Relaxed structures from a DFT study of interstitial O near the interface of amorphous HfO2 on amorphous In3GaZn2O8

They can include metastable forms and reference structures, such as a clean host or a free molecule. Learned potentials proposed many of the starting structures, and made any amorphous part.

A periodic cell (Ga10Hf40In30O161Zn20, charge +2), relaxed in r2SCAN:
261
Lattice="11 0 0 0 11 0 0 0 26.6804" pbc="T T T"
O 4.351 5.741 0.342
In 1.72 9.254 0.283
O 5.062 0.025 0.54
O 3.473 8.261 0.734
Ga 0.838 4.09 0.755
O 10.503 5.396 0.923
In 9.63 1.841 0.965
Zn 5.028 1.897 1.092
O 0.395 7.791 1.147
O 6.999 5.313 1.431
Zn 6.904 7.401 1.44
O 7.416 9.639 1.482
O 8.848 7.343 1.599
In 9.616 9.391 1.8
O 0.568 2.624 1.924
O 0.691 10.221 1.918
In 1.863 0.964 2.011
O 1.935 5.056 2.001
In 4.842 9.51 1.969
In 3.65 6.508 2.12
Zn 7.195 0.442 2.184
In 8.873 5.262 2.347
O 3.549 2.176 2.425
Ga 0.725 6.458 2.424
O 9.204 0.407 2.48
O 6.403 2.283 2.515
Zn 5.912 4.133 2.451
O 9.122 3.2 2.78
O 5.382 7.616 2.766
O 3.121 10.419 2.947
Zn 3.014 3.807 3.318
O 2.108 7.341 3.313
O 4.592 5.024 3.482
O 5.795 10.728 3.514
O 10.494 5.915 3.678
In 1.527 9.253 3.712
Zn 4.255 0.874 3.814
O 10.249 9.095 3.896
Zn 7.718 2.417 3.969
In 10.978 3.405 3.98
O 0.671 1.291 4.245
O 7.871 5.633 4.248
In 9.928 0.137 4.509
In 5.759 6.588 4.662
In 9.225 7.386 4.67
O 1.838 3.943 4.817
O 7.266 8.096 4.919
O 7.997 0.709 4.97
In 6.631 9.963 5.301
O 3.488 1.382 5.457
O 7.045 3.108 5.694
O 9.787 3.677 5.651
O 3.836 6.927 5.679
O 1.842 9.316 5.763
Ga 8.091 4.657 5.85
In 1.528 1.211 6.198
In 2.6 5.294 6.208
O 4.73 9.737 6.312
O 6.281 5.5 6.375
O 10.658 0.066 6.508
Ga 3.349 8.488 6.516
O 9.9 7.949 6.551
Zn 5.489 3.615 6.841
Ga 4.239 0.441 6.861
In 7.616 1.441 6.987
Zn 0.309 9.196 6.967
O 7.419 10.372 7.207
O 5.536 1.614 7.396
O 8.792 5.339 7.448
O 3.82 4.244 7.485
O 1.023 5.557 7.497
In 10.567 4.007 7.661
O 2.72 0.341 7.875
O 0.846 2.291 7.909
Ga 9.131 7.078 7.93
O 9.075 2.352 8.094
Zn 6.378 6.079 8.181
O 2.84 8.107 8.258
In 10.327 0.606 8.54
O 6.322 4.102 8.788
O 7.531 7.575 8.76
O 0.486 9.78 8.858
Zn 1.45 6.762 8.985
In 6.99 9.676 9.08
Zn 2.158 1.944 9.297
O 10.384 7.045 9.29
Zn 5.376 1.322 9.397
In 4.317 4.484 9.542
In 2.631 9.819 9.481
O 4.94 10.391 9.592
O 7.245 1.241 9.664
In 7.999 3.396 9.741
O 9.028 10.046 9.713
O 10.031 4.286 9.782
O 5.306 6.441 9.844
O 3.971 2.472 9.876
O 2.659 5.678 10.218
Ga 10.487 8.825 10.251
O 10.419 1.207 10.505
O 2.321 0.477 10.71
O 1.292 7.998 10.68
Ga 9.8 5.95 10.798
In 7.042 7.114 11.035
In 3.809 7.199 11.105
In 8.483 0.573 11.183
O 1.649 2.978 11.2
O 8.015 5.29 11.188
O 6.632 9.147 11.178
O 9.176 7.714 11.377
In 10.592 3.066 11.508
O 3.494 9.152 11.575
Ga 5.101 10.142 11.562
Zn 0.772 0.419 11.811
O 8.488 2.701 11.753
In 3.529 1.943 11.918
O 4.061 4.09 12.079
In 2.037 4.822 12.078
O 10.859 9.716 12.061
O 5.379 0.908 12.235
O 10.879 5.243 12.173
O 5.435 6.769 12.562
In 1.397 8.353 12.75
Zn 8.047 4.221 12.901
O 10.819 1.571 13.119
O 8.091 10.831 13.059
Ga 5.018 5.09 13.25
O 2.638 6.602 13.158
In 9.223 8.878 13.182
O 2.532 0.996 13.562
O 5.151 9.852 13.644
O 6.409 4.071 13.828
O 10.763 7.499 13.834
O 1.262 3.983 13.974
Zn 5.893 8.077 13.994
O 7.761 7.794 14.092
Hf 6.256 0.453 14.213
Zn 9.408 1.03 14.315
Zn 3.333 10.371 14.345
O 9.224 4.552 14.406
Hf 10.969 5.617 14.372
Hf 1.161 2.137 14.644
O 2.256 8.749 14.67
O 10.289 10.277 14.94
O 4.311 5.273 14.978
O 5.152 1.948 15.112
Hf 3.164 6.965 15.299
O 7.944 0.565 15.408
O 0.499 10.715 15.351
O 10.375 2.319 15.614
Zn 8.27 6.744 15.571
O 4.91 7.95 15.677
Hf 5.793 3.915 15.804
O 1.491 5.95 15.819
O 5.741 10.723 16.135
O 2.393 2.34 16.229
O 9.989 5.955 16.241
O 3.01 10.747 16.284
O 7.465 2.856 16.438
Hf 9.263 3.856 16.432
O 6.928 5.485 16.378
Hf 4.31 1.186 16.863
Hf 1.5 9.537 16.894
O 7.66 7.958 17.061
Hf 5.82 8.932 17.205
O 4.566 3.402 17.343
O 2.557 7.833 17.306
Hf 7.811 0.961 17.368
O 10.831 8.254 17.431
O 0.157 4.088 17.544
Hf 0.618 6.338 17.657
O 9.503 10.712 17.683
Hf 2.067 3.299 17.924
O 8.667 4.681 18.195
O 5.945 1.28 18.302
O 9.255 2.111 18.257
Hf 7.099 6.039 18.351
Hf 9.055 8.829 18.352
O 5.345 7.4 18.458
O 4.492 9.908 18.522
O 7.231 10.054 18.506
O 1.325 10.61 18.554
O 3.366 1.842 18.692
O 2.173 5.183 18.703
O 0.906 2.124 19.116
Hf 10.496 0.574 19.272
O 5.999 4.79 19.286
Hf 10.077 3.689 19.447
Hf 5.245 2.993 19.46
O 10.698 5.865 19.506
O 8.371 7.205 19.499
Hf 3.68 8.148 19.466
O 1.552 7.738 19.79
O 10.028 9.499 20.014
Hf 5.912 10.706 20.045
Hf 2.519 0.675 20.148
O 6.845 2.43 20.499
O 4.537 1.037 20.748
O 9.833 1.956 20.717
O 8.717 4.507 20.715
Hf 1.553 5.786 20.654
O 3.666 6.523 20.656
O 2.746 9.726 20.798
O 5.093 9.029 20.923
O 0.643 0.196 21.041
O 0.506 3.992 21.039
O 4.313 3.687 21.152
Hf 9.307 6.35 21.158
Hf 0.722 9.079 21.223
O 7.348 10.649 21.38
O 2.31 1.939 21.746
O 0.117 6.982 21.882
Hf 7.514 3.472 21.999
Hf 0.321 2.151 22.115
O 8.044 7.613 22.102
Hf 4.416 5.489 22.255
O 6.431 5.193 22.387
O 2.272 5.641 22.547
Hf 3.912 9.147 22.641
Hf 4.167 2.153 22.68
Hf 8.222 9.527 22.676
O 10.234 9.398 22.814
O 1.974 8.564 22.855
O 4.208 0.045 23.14
O 8.874 5.358 23.079
O 6.211 2.357 23.259
O 8.919 2.606 23.287
O 4.812 7.369 23.284
O 4.044 4.045 23.643
O 0.612 0.677 23.745
O 0.454 3.26 23.833
Hf 7.272 6.581 23.81
Hf 1.359 6.861 23.846
O 7.28 8.645 24.27
O 8.62 10.917 24.272
O 3.226 1.842 24.586
Hf 9.736 4.204 24.558
Hf 7.532 1.703 24.696
Hf 10.518 10.248 24.711
O 6.14 0.189 24.942
O 10.94 5.905 24.921
O 3.76 9.202 24.873
O 5.764 5.789 25.003
O 2.814 6.296 25.063
Hf 4.132 0.126 25.291
Hf 1.183 1.893 25.294
O 0.591 8.498 25.259
O 8.057 3.501 25.508
O 8.415 6.256 25.495
Hf 3.865 4.309 25.616
Hf 4.494 7.375 25.606
Hf 7.292 9.877 26.07
O 10.842 0.568 26.22
O 10.608 3.125 26.209
O 9.294 9.145 26.228
O 2.178 3.506 26.308
Zn 6.772 4.686 26.309
O 5.309 3.148 26.359
Hf 10.037 7.11 26.366
O 2.382 0.31 26.526
O 6.05 8.29 26.564
O 7.922 0.954 26.677

A periodic cell (Ga10Hf40In30O161Zn20, charge +2), relaxed in r2SCAN:
261
Lattice="11 0 0 0 11 0 0 0 26.6804" pbc="T T T"
O 4.355 5.71 0.344
In 1.731 9.238 0.291
O 5.096 10.961 0.505
Ga 0.831 4.062 0.747
O 3.473 8.231 0.741
In 9.614 1.81 0.95
O 10.507 5.371 0.904
Zn 5.079 1.834 1.071
O 0.405 7.759 1.129
O 6.995 5.258 1.423
Zn 6.901 7.351 1.439
O 7.439 9.638 1.494
O 8.85 7.31 1.571
In 9.629 9.362 1.802
O 0.568 2.593 1.903
O 0.717 10.178 1.933
In 1.862 0.934 2.04
O 1.934 5.012 2.008
In 4.867 9.471 1.969
In 3.661 6.467 2.124
Zn 7.236 0.378 2.324
In 8.878 5.24 2.325
O 3.567 2.137 2.395
Ga 0.738 6.434 2.41
O 9.252 0.383 2.478
O 6.402 2.228 2.523
Zn 5.919 4.083 2.471
O 9.132 3.177 2.745
O 5.389 7.573 2.776
O 3.144 10.384 2.954
Zn 3.024 3.756 3.312
O 2.124 7.297 3.315
O 4.591 4.984 3.489
O 5.8 10.659 3.558
O 10.516 5.871 3.665
Zn 4.293 0.857 3.788
In 1.578 9.21 3.751
Zn 7.762 2.405 3.947
O 10.291 9.057 3.897
In 10.981 3.398 3.951
O 0.714 1.272 4.218
O 7.894 5.61 4.217
In 9.983 0.105 4.507
In 5.782 6.554 4.664
In 9.257 7.349 4.674
O 1.857 3.835 4.841
O 8.035 0.657 4.925
O 7.298 8.059 4.913
In 6.663 9.912 5.339
O 3.54 1.373 5.434
O 7.059 3.073 5.642
O 9.79 3.639 5.628
O 3.876 6.874 5.738
Ga 8.088 4.634 5.825
O 1.902 9.183 5.815
In 1.572 1.348 6.173
In 2.626 5.23 6.202
O 6.32 5.461 6.348
O 4.769 9.702 6.37
O 10.742 0.085 6.5
O 9.916 7.98 6.538
Ga 3.421 8.427 6.594
Ga 4.269 0.429 6.841
Zn 5.499 3.567 6.818
In 7.652 1.424 6.915
Zn 0.338 9.207 6.953
O 7.502 10.356 7.211
O 5.593 1.555 7.398
O 8.825 5.361 7.4
O 1.015 5.558 7.427
O 3.815 4.159 7.479
In 10.558 4.011 7.639
O 2.74 0.399 7.84
O 0.859 2.328 7.908
Ga 9.151 7.103 7.912
O 9.082 2.314 8.067
Zn 6.485 6.039 8.141
O 2.993 8.097 8.412
In 10.346 0.589 8.533
O 7.562 7.584 8.746
O 6.382 4.05 8.763
Zn 1.42 6.695 8.947
O 0.546 9.755 8.86
In 7.059 9.689 9.098
Zn 2.161 2.05 9.32
O 10.417 7.03 9.262
Zn 5.441 1.309 9.386
In 2.662 9.957 9.43
In 4.391 4.457 9.5
O 4.96 10.386 9.609
O 7.3 1.162 9.748
In 8.03 3.297 9.735
O 5.356 6.418 9.747
O 9.095 10.028 9.724
O 10.012 4.248 9.773
O 4.034 2.459 9.885
O 2.716 5.637 10.14
Ga 10.536 8.788 10.243
O 10.432 1.227 10.488
In 3.743 7.397 10.614
O 2.321 0.526 10.712
Ga 9.773 5.912 10.743
O 1.359 7.91 10.718
O 1.675 3.006 11.132
In 6.973 7.085 11.07
O 7.97 5.27 11.15
O 6.659 9.135 11.182
In 8.573 0.525 11.27
O 9.16 7.653 11.306
In 10.632 3.051 11.557
O 3.526 9.178 11.612
Ga 5.145 10.16 11.575
Zn 0.762 0.376 11.785
O 8.509 2.689 11.795
In 3.584 1.948 11.91
In 2.105 4.834 11.996
O 10.831 9.677 12.027
O 4.093 4.069 12.123
O 10.908 5.244 12.1
O 5.481 0.938 12.238
O 5.158 6.834 12.449
Zn 7.899 4.197 12.804
In 1.379 8.363 12.762
O 10.845 1.513 13.107
In 9.119 8.744 13.09
O 8.19 10.703 13.13
Ga 4.925 5.198 13.272
O 2.16 6.439 13.446
O 2.667 0.973 13.535
O 5.235 9.923 13.677
O 1.296 3.876 13.902
O 6.435 4.387 13.926
O 10.672 7.55 13.878
O 7.575 7.605 13.855
Zn 5.718 8.072 13.899
Hf 6.361 0.528 14.2
Hf 0.208 5.646 14.205
O 9.376 4.368 14.275
Zn 3.403 10.346 14.308
Zn 9.778 0.624 14.573
Hf 1.24 1.997 14.608
O 2.259 8.765 14.667
O 4.19 5.33 14.999
O 5.216 2.03 15.11
O 9.39 5.439 15.343
O 0.475 10.881 15.293
O 8.057 0.772 15.368
Hf 3.045 7 15.434
Zn 7.826 6.795 15.532
O 10.528 2.3 15.668
O 4.823 8.022 15.653
Hf 5.721 4.011 15.857
O 1.272 6.02 15.961
O 2.451 2.356 16.207
O 5.908 10.858 16.174
O 3.174 10.714 16.256
O 7.417 3.015 16.522
Hf 9.357 3.598 16.479
O 6.605 5.667 16.531
Hf 1.37 9.777 16.635
Hf 4.285 1.268 16.834
O 7.513 8.148 16.958
Hf 5.672 9.069 17.175
Hf 7.693 0.942 17.326
O 2.533 7.867 17.345
O 10.866 8.418 17.322
O 4.487 3.518 17.381
O 9.553 6.424 17.446
O 0.119 4.179 17.576
O 9.374 10.751 17.682
Hf 2.053 3.361 17.881
O 8.839 5.223 17.946
Hf 0.678 6.551 17.877
O 9.207 2.26 18.184
O 5.872 1.35 18.286
Hf 9.034 8.755 18.265
Hf 6.874 6.237 18.442
O 1.264 10.755 18.424
O 5.26 7.499 18.481
O 7.146 10.09 18.536
O 4.405 9.989 18.56
O 3.323 1.897 18.673
O 2.171 5.186 18.793
O 0.87 2.209 19.096
Hf 10.473 0.575 19.206
O 6.046 4.791 19.33
Hf 3.542 8.214 19.426
Hf 5.192 3.009 19.471
Hf 10.198 3.719 19.504
O 10.708 5.835 19.64
O 8.247 7.303 19.567
O 1.431 7.696 19.72
O 10.031 9.487 19.915
Hf 2.481 0.686 20.094
Hf 5.888 10.729 20.077
O 6.791 2.409 20.495
O 8.646 4.505 20.554
O 4.481 1.074 20.729
O 9.821 1.965 20.669
Hf 1.541 5.769 20.744
O 3.594 6.631 20.712
O 2.653 9.71 20.734
O 5.043 9.074 20.925
O 0.594 0.188 20.984
O 4.237 3.725 21.136
O 0.497 3.962 21.113
Hf 9.252 6.334 21.158
Hf 0.637 9.081 21.22
O 7.302 10.66 21.439
O 2.264 1.906 21.734
O 0.079 6.978 21.913
Hf 7.522 3.465 21.963
Hf 0.274 2.085 22.136
O 8.034 7.599 22.152
Hf 4.403 5.503 22.262
O 6.415 5.184 22.364
O 2.263 5.627 22.607
Hf 3.882 9.125 22.625
Hf 4.131 2.153 22.662
Hf 8.165 9.519 22.716
O 1.939 8.562 22.827
O 10.193 9.411 22.787
O 8.854 5.283 23.005
O 4.17 0.029 23.116
O 6.197 2.359 23.213
O 8.928 2.568 23.239
O 4.801 7.362 23.288
O 4.047 4.046 23.639
O 0.596 0.642 23.739
O 0.448 3.22 23.832
Hf 7.256 6.558 23.819
Hf 1.349 6.878 23.88
O 7.235 8.621 24.306
O 8.608 10.898 24.276
Hf 9.734 4.184 24.539
O 3.208 1.831 24.564
Hf 7.516 1.685 24.657
Hf 10.496 10.223 24.719
O 6.124 0.182 24.908
O 10.926 5.885 24.903
O 3.746 9.183 24.865
O 5.751 5.773 25.004
O 2.799 6.303 25.096
Hf 4.121 0.11 25.267
Hf 1.177 1.867 25.294
O 0.579 8.484 25.257
O 8.03 3.498 25.438
O 8.428 6.214 25.453
Hf 3.856 4.293 25.615
Hf 4.494 7.368 25.617
Hf 7.26 9.892 26.11
O 10.844 0.531 26.218
O 10.583 3.097 26.193
O 9.274 9.122 26.222
O 5.291 3.11 26.342
O 2.16 3.493 26.287
Zn 6.746 4.636 26.306
Hf 10.025 7.093 26.363
O 2.39 0.293 26.52
O 7.918 0.961 26.63
O 6.033 8.273 26.604

A periodic cell (Ga10Hf40In30O161Zn20), relaxed in r2SCAN:
261
Lattice="11 0 0 0 11 0 0 0 26.6804" pbc="T T T"
O 4.341 5.739 0.335
In 1.718 9.251 0.269
O 5.053 0.015 0.516
Ga 0.837 4.086 0.742
O 3.469 8.261 0.728
O 10.505 5.396 0.917
In 9.621 1.84 0.953
Zn 5.057 1.882 1.082
O 0.392 7.792 1.133
O 6.999 5.3 1.428
Zn 6.897 7.388 1.421
O 7.406 9.658 1.476
O 8.844 7.343 1.583
In 9.604 9.391 1.795
O 0.575 2.618 1.911
O 0.692 10.221 1.903
In 1.873 0.961 1.985
O 1.935 5.055 1.986
In 4.86 9.511 1.959
In 3.652 6.508 2.116
Zn 7.212 0.43 2.262
In 8.876 5.271 2.345
O 3.561 2.171 2.415
Ga 0.725 6.458 2.408
O 9.224 0.41 2.476
O 6.418 2.284 2.505
Zn 5.916 4.127 2.461
O 9.136 3.205 2.764
O 5.382 7.613 2.759
O 3.123 10.416 2.929
Zn 3.021 3.803 3.307
O 2.107 7.345 3.295
O 4.593 5.027 3.476
O 5.782 10.722 3.532
O 10.5 5.927 3.671
In 1.528 9.256 3.7
Zn 4.24 0.866 3.822
O 10.254 9.096 3.888
Zn 7.738 2.45 3.968
In 10.986 3.401 3.983
O 7.879 5.639 4.239
O 0.68 1.292 4.252
In 9.938 0.137 4.511
In 5.768 6.598 4.667
In 9.236 7.387 4.681
O 1.848 3.956 4.8
O 8.003 0.715 4.946
O 7.281 8.117 4.875
In 6.639 9.968 5.315
O 3.489 1.37 5.469
O 9.784 3.679 5.64
O 7.041 3.123 5.676
O 3.832 6.935 5.662
O 1.845 9.322 5.751
Ga 8.079 4.676 5.861
In 1.532 1.192 6.215
In 2.601 5.293 6.219
O 4.741 9.737 6.317
O 6.314 5.545 6.378
O 10.66 0.059 6.511
Ga 3.354 8.493 6.51
O 9.903 7.96 6.558
Ga 4.248 0.439 6.883
Zn 5.489 3.624 6.862
In 7.622 1.459 6.963
Zn 0.326 9.193 6.981
O 7.456 10.382 7.2
O 5.556 1.599 7.397
O 8.818 5.347 7.446
O 3.817 4.264 7.5
O 1.005 5.575 7.47
In 10.577 4.011 7.658
O 2.723 0.329 7.882
O 0.852 2.289 7.909
Ga 9.152 7.082 7.949
O 9.08 2.352 8.081
Zn 6.38 6.097 8.193
O 2.845 8.121 8.244
In 10.314 0.596 8.55
O 6.338 4.108 8.79
O 7.549 7.59 8.764
O 0.495 9.781 8.862
Zn 1.473 6.764 8.973
In 7.016 9.699 9.083
Zn 2.155 1.957 9.318
O 10.4 7.055 9.31
Zn 5.407 1.333 9.401
In 2.636 9.812 9.509
In 4.331 4.496 9.553
O 4.962 10.403 9.58
O 7.276 1.234 9.687
In 8.016 3.392 9.745
O 9.049 10.05 9.719
O 10.04 4.286 9.781
O 3.992 2.475 9.869
O 5.316 6.46 9.857
O 2.677 5.691 10.207
Ga 10.507 8.824 10.279
O 10.432 1.215 10.505
O 2.334 0.484 10.718
O 1.353 8.031 10.695
Ga 9.803 5.955 10.809
In 7.063 7.138 11.045
In 3.807 7.215 11.127
In 8.513 0.573 11.222
O 1.665 2.991 11.174
O 8.013 5.298 11.168
O 6.658 9.165 11.169
O 9.194 7.714 11.417
In 10.609 3.064 11.52
O 3.549 9.18 11.593
Ga 5.143 10.166 11.556
Zn 0.783 0.416 11.821
O 8.503 2.715 11.756
In 3.562 1.955 11.913
O 4.074 4.11 12.061
In 2.041 4.841 12.057
O 10.857 9.723 12.051
O 5.424 0.921 12.236
O 10.874 5.226 12.175
O 5.463 6.786 12.57
In 1.403 8.382 12.775
Zn 8.038 4.234 12.889
O 10.843 1.561 13.126
O 2.669 6.614 13.145
O 8.132 10.805 13.075
Ga 5.007 5.115 13.252
In 9.276 8.906 13.25
O 2.585 1.02 13.557
O 5.217 9.875 13.668
O 6.387 4.058 13.797
O 10.796 7.459 13.834
O 1.311 4.006 13.93
Zn 5.914 8.085 14.004
O 7.782 7.832 14.123
Hf 6.346 0.448 14.223
Zn 3.398 10.405 14.34
O 9.134 4.695 14.409
Hf 10.97 5.586 14.385
Zn 9.606 0.998 14.513
Hf 1.204 2.155 14.628
O 2.341 8.766 14.644
O 4.323 5.288 14.989
O 5.168 1.925 15.105
O 10.925 9.807 15.056
Hf 3.159 6.984 15.323
O 8.051 0.508 15.418
O 0.334 0.17 15.542
O 10.43 2.588 15.56
Zn 8.278 6.724 15.555
O 4.92 7.953 15.679
Hf 5.793 3.887 15.776
O 1.495 5.931 15.836
O 2.421 2.378 16.223
O 5.826 10.749 16.172
O 10 5.968 16.272
O 3.036 10.73 16.274
O 7.458 2.823 16.405
Hf 9.204 3.923 16.443
O 6.966 5.434 16.376
Hf 1.314 9.625 16.662
Hf 4.302 1.173 16.853
O 7.622 7.923 17.079
Hf 5.802 8.936 17.214
Hf 7.778 0.93 17.346
O 4.61 3.405 17.344
O 2.482 7.865 17.281
O 10.783 8.24 17.48
O 0.132 4.118 17.603
Hf 0.635 6.384 17.675
O 9.441 10.667 17.693
Hf 2.019 3.312 17.919
O 9.257 2.086 18.218
O 8.618 4.663 18.247
O 5.924 1.274 18.315
Hf 7.057 6.028 18.349
O 5.281 7.388 18.436
Hf 9.018 8.792 18.369
O 4.463 9.917 18.52
O 7.194 10.02 18.538
O 1.25 10.623 18.466
O 3.346 1.859 18.669
O 2.185 5.18 18.727
O 0.892 2.119 19.117
Hf 10.48 0.545 19.222
O 5.96 4.807 19.331
Hf 5.218 2.993 19.437
Hf 10.05 3.669 19.44
Hf 3.587 8.155 19.378
O 10.673 5.86 19.528
O 8.317 7.173 19.517
O 1.485 7.71 19.762
O 9.978 9.474 20.036
Hf 5.889 10.704 20.046
Hf 2.485 0.654 20.083
O 6.815 2.432 20.495
O 4.501 1.041 20.726
O 9.818 1.93 20.698
Hf 1.524 5.772 20.655
O 3.62 6.579 20.665
O 2.709 9.701 20.744
O 8.725 4.482 20.757
O 5.073 9.038 20.908
O 0.626 0.172 21.005
O 0.495 3.973 21.038
O 4.27 3.688 21.136
Hf 9.286 6.337 21.156
Hf 0.69 9.065 21.201
O 7.314 10.666 21.403
O 2.287 1.908 21.712
O 0.094 6.97 21.899
Hf 7.472 3.47 21.991
Hf 0.305 2.128 22.08
O 8.025 7.614 22.102
Hf 4.394 5.49 22.218
O 6.408 5.199 22.38
O 2.255 5.632 22.548
Hf 4.135 2.143 22.647
Hf 3.9 9.128 22.596
Hf 8.207 9.528 22.667
O 1.957 8.558 22.831
O 10.222 9.394 22.813
O 4.19 0.026 23.114
O 8.851 5.375 23.098
O 6.177 2.35 23.253
O 8.888 2.606 23.272
O 4.803 7.365 23.279
O 4.03 4.048 23.624
O 0.599 0.667 23.729
O 0.429 3.242 23.81
Hf 7.251 6.591 23.808
Hf 1.342 6.864 23.835
O 7.269 8.654 24.267
O 8.611 10.921 24.259
Hf 9.724 4.196 24.537
O 3.204 1.831 24.555
Hf 7.515 1.704 24.681
Hf 10.503 10.246 24.7
O 6.126 0.187 24.926
O 10.922 5.902 24.913
O 3.738 9.196 24.862
O 5.747 5.784 25.001
O 2.798 6.3 25.059
O 0.579 8.498 25.248
Hf 4.119 0.118 25.262
Hf 1.17 1.893 25.27
O 8.045 3.509 25.491
O 8.387 6.281 25.505
Hf 3.864 4.312 25.596
Hf 4.48 7.378 25.597
Hf 7.278 9.892 26.078
O 10.836 0.572 26.206
O 10.6 3.129 26.199
O 9.284 9.153 26.224
O 5.297 3.14 26.342
O 2.171 3.507 26.283
Zn 6.763 4.686 26.305
Hf 10.022 7.111 26.359
O 2.376 0.31 26.508
O 7.922 0.966 26.646
O 6.037 8.29 26.557
